First-principles data

Formula & Symmetry & Theory & Lowest ω$_{opt}$(Γ) (< 0 if imaginary) [cm-1] \\
\hline
rhombohedral Al$_{3}$CoTi$_{2}$ & R-3m, no. 166 & HSE06 & 113.7 \\